First-principles data

rhombohedral ordered Sr0.5Ca0.5O in R-3m (uniaxial strain ε = +2.4% along [0001]) was studied in DFT-PBE, where its length of lattice vector a equals 3.526 Å, its c equals 17.82 Å, its calculated density equals 4.146 g cm⁻³, its average nearest-neighbor distance ⟨d_NN⟩ equals 2.497 Å, its shortest Ca–X distance (X in the first shell) equals 2.473 Å and its maximum first-shell bond length around calcium equals 2.473 Å.